crystal, symmetry, system, theory, average nearest-neighbor distance [Å], geometric slab thickness excluding atomic radii [Å], shortest interatomic contact [Å]
(110)-oriented Al2FeSc surface, P4/mmm, slab thickness = 6.2 Å, r2SCAN meta-GGA, 2.593, 4.883, 2.405
(11-20)-oriented LuNaSe2 surface, R-3m, slab thickness = 8.0 Å, HSE06 hybrid DFT, 2.748, 6.369, 2.661